First-principles data

Q: What does r²SCAN give for Ce2Ni2Al3Si5 [Cm]?
A: The ⟨dNN⟩ for Al is 2.346 angstrom and the ⟨dNN⟩ for Si is 2.487 angstrom.